[r²SCAN] PdTi4S8 [F-43m]: nearest-neighbour Pd–S distance = 2.31 Å, nearest-neighbour Ti–S distance = 2.43 Å
[r²SCAN] triclinic ordered MgIn1.75Ga0.25 [P-1]: nearest-neighbour Mg–Ga distance = 3.07 Å, closest In–In contact distance = 3.13 Å, nearest-neighbour Mg–In distance = 3.13 Å
[r²SCAN+U] MnFeSiO4 [Pnma]: nearest-neighbour Si–O distance = 1.63 Å, nearest-neighbour Mn–O distance = 2.12 Å, nearest-neighbour Fe–O distance = 2.13 Å
[r²SCAN] tetragonal Zr4CoPt [P4/mcc]: nearest-neighbour Zr–Co distance = 2.70 Å, closest Pt–Pt contact distance = 2.75 Å
[r²SCAN+rVV10] rhombohedral IrSe2F [R3m]: nearest-neighbour Se–F distance = 1.80 Å, nearest-neighbour Ir–Se distance = 2.40 Å
[r²SCAN+rVV10] monoclinic La4SiAsTe2 [P2/m]: nearest-neighbour La–Si distance = 3.04 Å, nearest-neighbour La–As distance = 3.07 Å, nearest-neighbour La–Te distance = 3.27 Å
[r²SCAN] Tm10S19 [P42/n]: closest S–S contact distance = 2.16 Å, nearest-neighbour Tm–S distance = 2.73 Å
[r²SCAN] trigonal CsRbTcF6 [P-31c]: nearest-neighbour Tc–F distance = 1.95 Å, nearest-neighbour Rb–F distance = 2.82 Å, nearest-neighbour Cs–F distance = 2.99 Å
[r²SCAN] tetragonal SrPtZnSi2 [I-4m2]: closest Si–Si contact distance = 2.45 Å, nearest-neighbour Pt–Si distance = 2.50 Å, nearest-neighbour Zn–Si distance = 2.50 Å, nearest-neighbour Sr–Si distance = 3.23 Å
[r²SCAN] tetragonal BaCoSn3 [I4mm]: nearest-neighbour Co–Sn distance = 2.50 Å, nearest-neighbour Ba–Sn distance = 3.48 Å
[r²SCAN] tetragonal MnFeZn [I4mm]: closest Fe–Fe contact distance = 2.60 Å, closest Mn–Mn contact distance = 2.60 Å, closest Zn–Zn contact distance = 2.60 Å
[r²SCAN] monoclinic Sr2AuGa2 [C2/m]: closest Ga–Ga contact distance = 2.45 Å, nearest-neighbour Au–Ga distance = 2.65 Å, nearest-neighbour Sr–Ga distance = 3.23 Å
[r²SCAN] orthorhombic WIr2Zn2 [Cmmm]: closest Zn–Zn contact distance = 2.64 Å, nearest-neighbour Ir–Zn distance = 2.65 Å, nearest-neighbour W–Ir distance = 2.70 Å
[r²SCAN+rVV10] monoclinic antimony phosphide (SbP) [C2]: closest P–P contact distance = 2.19 Å, nearest-neighbour Sb–P distance = 2.62 Å
[r²SCAN] orthorhombic CaZnZr2N4 [Cmcm]: nearest-neighbour Zn–N distance = 1.96 Å, nearest-neighbour Zr–N distance = 2.12 Å, nearest-neighbour Ca–N distance = 2.41 Å
[r²SCAN] K2HfGe2O7 [C2/c]: nearest-neighbour Ge–O distance = 1.73 Å, nearest-neighbour Hf–O distance = 2.06 Å, nearest-neighbour K–O distance = 2.68 Å
[r²SCAN] tetragonal CeHg2F8 [I-42m]: nearest-neighbour Ce–F distance = 2.17 Å, nearest-neighbour Hg–F distance = 2.22 Å
[r²SCAN] orthorhombic Sc3As [Cmcm]: nearest-neighbour Sc–As distance = 2.76 Å
[r²SCAN+rVV10] orthorhombic BaMgSe2 [Pnma]: nearest-neighbour Mg–Se distance = 2.59 Å, nearest-neighbour Ba–Se distance = 3.23 Å
[r²SCAN] monoclinic AgMn2Se4 [P2/m]: nearest-neighbour Mn–Se distance = 2.53 Å, nearest-neighbour Ag–Se distance = 2.75 Å
[r²SCAN+rVV10] monoclinic ordered Cs1.5Rb0.5CuAs [Pm]: nearest-neighbour Cu–As distance = 2.31 Å, nearest-neighbour Cs–Cu distance = 3.56 Å, nearest-neighbour Rb–Cu distance = 3.57 Å, nearest-neighbour Cs–As distance = 3.62 Å
[r²SCAN] monoclinic K3NbO3S [P2_1/m]: nearest-neighbour Nb–O distance = 1.83 Å, nearest-neighbour Nb–S distance = 2.36 Å, nearest-neighbour K–O distance = 2.63 Å
[r²SCAN] Ag2BeSiSe4 [I-4]: nearest-neighbour Be–Se distance = 2.24 Å, nearest-neighbour Si–Se distance = 2.29 Å, nearest-neighbour Ag–Se distance = 2.65 Å
[r²SCAN+rVV10] Tl2SrPaBr8 [P2/m]: nearest-neighbour Pa–Br distance = 2.75 Å, nearest-neighbour Sr–Br distance = 2.97 Å, nearest-neighbour Tl–Br distance = 3.10 Å